Calculated properties

Ca2Au2PSb (P3m1), at 2 GPa
functional: DFT-r2SCAN
remark: without LO-TO splitting
highest Γ-point phonon frequency: 215 1/cm

Na2LiGaI4 (I4/mmm)
functional: DFT (LDA)
harmonic average of the effective mass of holes over crystal directions: 0.235 mₑ
Hill-averaged shear modulus G_H: 11.68 GPa
aggregate Young's modulus Y (VRH): 29.95 GPa
elastic stiffness coefficient c11: 51.34 GPa
elastic stiffness coefficient c12: 6.89 GPa
elastic stiffness coefficient c13: 9.34 GPa

Ca2HfNbN4 (P2/m)
functional: r2SCAN+rVV10
DOS within ~0.2 eV of E_F: 0.213 states/eV per atom

HfZrCo2Zn (Imm2), +2.25% uniaxial strain along [010], other dimensions held
functional: DFT-PBEsol
remark: without LO-TO splitting
highest Γ-point phonon frequency: 251 1/cm

LiVTe2 (P6_3/mmc), (0001) plane strained biaxially by +2%, remaining dimensions unchanged
functional: DFT-r2SCAN
lowest ω_opt(Γ) (< 0 if imaginary): 34.04 1/cm

ZrTiCl4F2 (I4/mmm)
functional: SevenNet-l3i5 (machine-learned potential)
remark: doubtful: the cell and its end members may not have kept one structure
ΔE_mix vs. Fm-3m ZrTiF6 and Fm-3m ZrTiCl6: 44.54 meV/atom

Rh4GaAl3 (P4/mmm)
functional: MS1
cell volume per atom: 13.2 Å^3/atom

SrZrO2Te (P4mm)
functional: DFT-r2SCAN
formation energy per atom: -2.87 eV per atom

Cd3Zn2STe4 (Cm)
functional: DFT-HSE06
cell volume per atom: 30.5 Å^3/atom

ScAlN2 (R-3m), sheared by +4.5% between the [1-100] and [11-20] axes
functional: DFT-HSE06
calculated band-gap energy: 1.79 eV

Ti2Cu (P2_1/m)
functional: DFT-PBEsol
DOS within ~0.2 eV of E_F: 1.097 states/eV per atom
Hill-averaged shear modulus G_H: 35.96 GPa
aggregate Young's modulus Y (VRH): 98.87 GPa
Poisson's ratio (Voigt–Reuss–Hill average): 0.375
polycrystalline longitudinal elastic wave velocity v_l: 5.463 km/s
v_t (polycrystal): 2.445 km/s

Rb2VI3F (Immm)
functional: DFT-HSE06
calculated band-gap energy: 2.86 eV

BeSe (P-3m1)
functional: SevenNet-l3i5+D3(BJ) (machine-learned potential)
total energy per atom referenced to the zinc-blende (B3) structure: 87.29 meV/atom

PdCu7 (Fm-3m)
functional: PET-OMat-S (machine-learned potential)
Hill-averaged shear modulus G_H: 49.70 GPa
aggregate Young's modulus Y (VRH): 133.4 GPa
elastic stiffness coefficient c11: 177.9 GPa
elastic stiffness coefficient c12: 123.1 GPa
elastic stiffness coefficient c44: 74.00 GPa
Poisson's ratio (Voigt–Reuss–Hill average): 0.343

MgCdHg2Te4 (P-42m)
functional: DFT-HSE06
formation energy per atom: -0.54 eV per atom

N2O (Pnma), at 1 GPa
functional: PET-OMAD-S+D3(BJ) (machine-learned potential)
cell volume per atom: 13.5 Å^3/atom

Ti4C5 (I4/m)
functional: DFT-r2SCAN
cell volume per atom: 11.2 Å^3/atom

CV2 (P-3m1)
functional: HSE12
calculated band-gap energy: 0.00 eV
observed: VC0.5 (alloy, orthorhombic, Pbcn): band gap 0 eV (a metal, no gap)

BaSrMgMoO6 (F-43m)
functional: DFT-PBEsol
incompressibility: 137 GPa

Sr2RuAlO6 (Fm-3m)
functional: DFT-HSE06
remark: not the ground state
lowest ω_opt(Γ) (< 0 if imaginary): 31.16 1/cm

Sc2RuIr (P4/mmm)
functional: HSEsol
calculated band-gap energy: 0.00 eV

ZrTi2Se6 (R-3)
functional: MS-B86bl
calculated band-gap energy: 0.00 eV

Ca4Mg2BiAsSb2 (Pm)
functional: DFT-PBEsol
crystal density: 4.363 g/cm³
mean nearest-neighbor separation: 2.869 angstrom
a-axis lattice constant: 7.541 angstrom
cell length b: 4.553 angstrom
unit cell dimension c: 8.174 angstrom
lattice angle β of the conventional cell: 92.95 degrees

BaSrAsI (R3m), +0.8% biaxial strain in the (11-20) plane
functional: DFT-r2SCAN
cell volume per atom: 39.6 Å^3/atom

ScV3Ru4 (P4/mmm)
functional: DFT-HSE06
DOS within ~0.2 eV of E_F: 0.699 states/eV per atom

D022 NbAl3
functional: DFT (LDA)
lowest ω_opt(Γ) (< 0 if imaginary): 174.2 1/cm

Ti3Te2 (I4/mmm)
functional: optPBE-vdW
incompressibility: 42 GPa

BaSrRh2Co2As4 (C222)
functional: SOGGA
DOS within ~0.4 eV of E_F: 0.723 states/eV per atom
ΔE_mix vs. I-4m2 SrRhCoAs2 and I-4m2 BaRhCoAs2: 5.154 meV/atom

LiMoOsAl (F-43m)
functional: PET-MAD-S 1.6 (machine-learned potential)
lowest ω_opt(Γ) (< 0 if imaginary): 179.5 1/cm

Hg3ZnSe2Te2 (Amm2)
functional: OFR2
calculated band-gap energy: 0.00 eV

Zr2SSeTe2 (P3m1), [11-20] axis strained uniaxially by +0.8%
functional: TM
calculated band-gap energy: 0.00 eV

Sc3Pd2Ga (P4/mmm)
functional: DFT-PBEsol
incompressibility: 108 GPa